First-principles data

Calculations on ZrO2, polar orthorhombic phase (Pca21) ((011) film at -2% biaxial strain, uniform polarization reversal with oxygen crossing the cation planes, through Pbcm) with HSE06 on r2SCAN+rVV10 geometries (remark: not checked against measurements) yield a switching barrier of 156.6 meV per formula unit.